First-principles data

1. otherwise hydrogen-covered, 2×1-reconstructed (001) surface of silicon, reaction F* + H* → HF(g) (recombinative desorption) at facing atoms of two dimer rows (Si-F and Ge-H), 2.36 nm² cell: HSE06-D3(BJ)//r²SCAN+rVV10 (remark: not checked against measurements; a state with two lone dangling bonds may have a lower, spin-polarized form) reaction energy to the separated products 2.94 eV, reaction energy to the bound products, pre-desorption 2.80 eV, E_des of the gas-phase product 0.14 eV
2. BPSG dielectric containing three boron and two phosphorus atoms per 14 silicon atoms (represented by Si₂₈B₆P₄O₇₅), reaction P-O + CH3OH → P-OCH3 + H-O of one molecule with one P-O bond, at one 1.57 Å bond picked as typical, with the attacked P bonded to 4 O, and the leaving O to 1 P and 1 Si at an angle of 163° to the bond: r²SCAN+rVV10 (remark: this method missed its lab check on reaction energies; the glass is a bond-switching model) energy of the product minus that of the free molecule plus the empty glass -0.02 eV
3. (110) surface of diamond covered with hydrogen except at the reaction site, reaction Br* + H* → HBr(g) (recombinative desorption) at two bonded surface atoms (C-Br and C-H), 1.07 nm² cell: ωB97M-V//r²SCAN+rVV10 (remark: not checked against measurements; the surface rearranged as it relaxed) reaction energy to the separated products 2.71 eV
4. NH₃* + O* ⟶ NH₂* + OH* on the mixed Sc-Si termination of ScSi(010) with axes c < a < b: RPBE//rev-vdW-DF2 (remark: not checked against measurements) surface reaction energy ΔE, each adsorbate in its own cell -0.54 eV
5. (110) surface of germanium with every outermost atom terminated by a single fluorine atom, etch step (*Ge)GeF3 + *Ge-F → *Ge + *Ge + GeF4(g) (GeF4 leaving, with a neighbour's F; once the site has reacted with 2 F2), 1.36 nm² cell: RPBE//r²SCAN+rVV10 (remark: not checked against measurements; the atom is taken from another neighbour than the equation's) reaction energy (to the separated products, at the best site found) -1.71 eV
6. amorphous Si₃N₄ surface with 4.3 F/nm² and 4.3 NH/nm², etch step H(g) → H (on the site's neighbour N), with none of the surface's bonds parted (the first reaction of H• near the Si-N back bond (to *NH) of (*N)2(*NH)SiF), near the site: one N that starts bonded to H at 1.01, Si at 1.69 and Si at 1.71 Å, 1.16 nm² cell: HSE06-D3(BJ)//r²SCAN+rVV10 (remark: not checked against measurements; its edge-sharing tetrahedra may be unusually reactive; one patch of a glass that a learned potential made; one site of one small amorphous model; the surface is metastable, as it has a lower form) ΔE (separated reactants → product) -0.74 eV
7. surface Si₃H₈ splitting into SiH₃SiH₂ and SiH₃, all adsorbed, on Co/Si-terminated CoSi(100) precovered with 8.5 Cl per nm², 1.17 nm² cell: r²SCAN+rVV10//rev-vdW-DF2 (remark: not checked against measurements; the surface itself rearranges; it may split as it lands; the layer rearranges into a higher form than its reference, and a lower one may exist; the slab's lower magnetic state isn't used) surface reaction energy ΔE, each adsorbate in its own cell 0.47 eV
8. SrO termination of the clean tetragonal SrTiO₃(001) surface, etch step ClF3(g) → ClF2 (on 3 Sr) + F (on 2 Sr) (ClF3 breaking its Cl-F bond), 1.21 nm² cell: HSE06-D3(BJ)//r²SCAN+rVV10 (remark: not checked against measurements) ΔE_rxn (separated reactants → product) -3.74 eV